* YCuTi2O6 (space group Pmn21): SevenNet-0 (machine-learned potential) formation energy -2.8 eV/atom
* GeSi₅ (space group P3m1): DFT (r2SCAN) formation energy 0.0 eV/atom
* HfVO₄ (space group I4₁md): optB86b-vdW (remark: doubtful: it includes the strain energy of another functional's geometry) formation energy -3.1 eV/atom
* BN (space group Fmm2): PET-OMat-S (machine-learned potential) (remark: doubtful: it includes the strain energy of another functional's geometry) formation energy -1.3 eV/atom; vs lab value: BN (hexagonal, P63/mmc): formation enthalpy = -59.97 kcal/mol (298 K, fluorine combustion calorimetry)